| Formula | Symmetry | System | Method | Remark | Result |
|---|---|---|---|---|---|
| magnesium cobalt oxide MgCoO2 | P3m1, no. 156 | - | r2SCAN | not the ground state | net magnetic moment μ 0.8 μB/atom |
| La3Ag | P63/mmc | at 3 GPa | PET-MAD-S 1.6 (machine-learned potential) | doubtful: it relaxed to a cell whose proportions differ from the given one's by over 8% | mean atomic volume 28 A^3/atom |
| lead scandium tantalum oxide Pb2ScTaO6 | P4/mmm, no. 123 | - | PBE | doubtful | electron band mass 0.47 mₑ |
| In2GaPSb2 | P3m1, no. 156 | - | PBE | - | ρ_calc 5.141 g/cm³; average nearest-neighbour interatomic distance 2.649 Å; lattice constant a 4.432 Å; lattice parameter c 10.89 Å; mean bond length between the P site and its 4 nearest neighbours 2.648 Å |
| Gd2O2Se | P-3m1, no. 164 | -3.6% uniaxial strain along [0001] | HSE06 | - | net magnetic moment μ 2.8 μB/atom |
| TiSiC2 | P3m1, no. 156 | - | r2SCAN | - | lattice constant a 3.188 Å; lattice parameter c 21.29 Å; ρ_calc 3.545 g/cm³; average nearest-neighbour interatomic distance 1.933 Å |
| BaLaMn2Sb4 | I4mm | - | SevenNet-0 (machine-learned potential) | - | mean atomic volume 29 A^3/atom |
| tantalum platinum sulfide TaPtS4 | P2/m, no. 10 | - | PBE | doubtful: it includes the strain energy of another functional's geometry | enthalpy of formation -0.6 eV atom⁻¹ |